Computed values

r²SCAN run on Cr0.75Ti0.25B2 in P6/mmm, random alloy finished: V/N = 8.0 Å³ per atom
r²SCAN run on Ba0.369Ca0.631O in Fm-3m, random alloy finished: V/N = 16.6 Å³ per atom
r²SCAN run on Lu3Al5O12 in Ia-3d finished: V/N = 10.5 Å³ per atom
r2SCAN+rVV10 run on LiSc2I6 in P-1 finished: V/N = 34.4 Å³ per atom